Computed values

compound, symmetry, theory, result
Al2In3PSb4, #5, HSE06, calculated minimum direct band gap 1.097 eV; median ħω of optical transitions 3.793 eV
Cu4NaRbCl4I2, #6, PBEsol, calculated minimum direct band gap 1.945 eV